First-principles data

Mg2TiGeO6 (#146), bismuth on the germanium site, 1-in-4 replacement
functional: PBE
a: 5.142 Å
c: 14.02 Å
average distance from the dopant site to its 6 nearest neighbors: 2.226 Å
change in average atomic volume: 3.852 %

LiBiO3 (#167), (11-20) face, 10.8 Å slab
functional: PBE
remark: doubtful: it includes the strain energy of another functional's geometry
E_surf: 1.10 J/m²

PtSiS (#198), neutral silicon monovacancy, pure-element reservoirs, 24-atom supercell
functional: PET-MAD-S 1.6 (machine-learned potential)
energy of formation: 3.95 eV

CoAg (#166), (10-10) face, 6.2 Å slab
functional: BLYP
near-Fermi-level density of states (DOS, window half-width ≈ 0.2 eV): 1.128 states/eV per atom
spin polarization near the Fermi level: -75.17 %
max. atomic spin moment m_s: 1.825 μB

Al6As5P (#157)
functional: RPBE
m_h* (harmonic average over directions): 0.314 m₀

SnGeSSe (#26)
functional: LDA
m_h* (harmonic average over directions): 0.461 m₀
polycrystalline shear modulus in the Voigt-Reuss-Hill approximation: 26.50 GPa
aggregate Young's modulus Y (VRH): 65.68 GPa
isotropic Poisson ratio (VRH): 0.239

RuIr3Ni2Si3 (#156)
functional: r2SCAN
near-Fermi-level density of states (DOS, window half-width ≈ 0.4 eV): 0.650 states/eV per atom

Ba3In2O6 (I4/mmm)
functional: PBE
theoretical direct band gap: 1.545 eV

HfTiGe2Si2 (#22), (110) face, 4.4 Å slab
functional: PBE
E_surf: 1.36 J/m²

YPt2Si2 (#129)
functional: r2SCAN
a: 4.174 Å
c: 9.846 Å

SbSBr (#62), neutral bromine monovacancy, simulation box of 24 atoms
functional: PBE+D3(BJ)
mean outward NN displacement Δr around the defect: -0.130 Å
largest host-atom relaxation distance: 0.172 Å

Sn3S2Se4 (#8), two-dimensional crystal, 2 ML
functional: MACE-MPA-0+D3(BJ) (machine-learned potential)
cleavage energy: 0.38 J/m²

CoNiAs2 (#58), (010) face, 12.5 Å slab
functional: LDA
remark: doubtful: it includes the strain energy of another functional's geometry
E_surf: 1.20 J/m²

WSSe (P-3m1), sheet, 5 layers
functional: r2SCAN
remark: doubtful
electron affinity (EA): 3.67 eV

rock-salt BaTe (Fm-3m), (110) surface, 9.8 Å film
functional: HSE06
theoretical direct band gap: 2.469 eV

3R-MoSe2, two-dimensional crystal, 4 ML
functional: r2SCAN+D3(BJ)
mean nearest-neighbour (NN) spacing: 2.527 Å
separation of the outermost nuclei along the surface normal: 22.87 Å
average layer-to-layer distance: 6.517 Å

Hg2MgSTe2 (#44), (100) face, 6.7 Å slab
functional: PBE
ionization energy: 5.04 eV

ZrTiN2I2 (Pmm2)
functional: PBE+D3(BJ)
atomic volume: 22.2 Å³ per atom

ZrSSe (P-3m1), sheet, 1 layer
functional: rev-vdW-DF2
mean nearest-neighbour (NN) spacing: 2.606 Å
separation of the outermost nuclei along the surface normal: 3.027 Å
a: 3.718 Å

LaB6 (#221), (110) face, 8.8 Å slab
functional: PBE
near-Fermi-level density of states (DOS, window half-width ≈ 0.2 eV): 0.304 states/eV per atom

CsRbO2 (#44), (100) face, 4.2 Å slab
functional: PBE+D3
theoretical direct band gap: 0.992 eV

HfSnO4 (#65), (100) face, 10.1 Å slab
functional: rSCAN
ionization energy: 7.60 eV

Ge3Si3N8 (Pm), neutral Si vacancy (site 3 of 3), 28-atom cell
functional: PBEsol
remark: doubtful: the moment doesn't fit the electron count, so bands are partly filled on this k-mesh
net magnetic moment of the simulation cell (spin only): 2.702 μB
max. atomic spin moment m_s: 0.614 μB

TiCrAlC (#164), (10-10) face, 12.8 Å slab
functional: PBE
remark: doubtful
mean nearest-neighbour (NN) spacing: 2.155 Å
slab thickness between the outermost nuclei: 11.88 Å
minimum interatomic distance: 1.897 Å

WMoSi4 (#65)
functional: optB88-vdW
remark: doubtful
near-Fermi-level density of states (DOS, window half-width ≈ 0.2 eV): 0.085 states/eV per atom

CdHgSe2 (#160), neutral cadmium on the mercury site, pure-element reservoirs, 28-atom supercell
functional: PET-MAD-S 1.6 (machine-learned potential)
energy of formation: -1.02 eV

Al2PAs (#31)
functional: MACE-MPA-0 (machine-learned potential)
incompressibility: 90 GPa

AgCu2Sn (#63), (001) face, 6.6 Å slab
functional: PBEsol
remark: doubtful
near-Fermi-level density of states (DOS, window half-width ≈ 0.2 eV): 0.377 states/eV per atom

NaInSe2 (#166), (11-20) face, 6.0 Å slab
functional: HSE06@PBE
electron affinity (EA): 3.47 eV

CoCu (#187), (11-20) face, 3.7 Å slab
functional: PBEsol
magnetization M: 0.90 μ_B/atom

Mo2S3Se (P3m1), neutral S vacancy (site 3 of 3), 24-atom cell
functional: PBE+D3(BJ)
theoretical highest occupied to lowest unoccupied eigenvalue gap: 0.038 eV

KMo3Se3 (#176)
functional: r2SCAN
a: 9.189 Å
c: 4.492 Å
experiment: a = 9.011 Å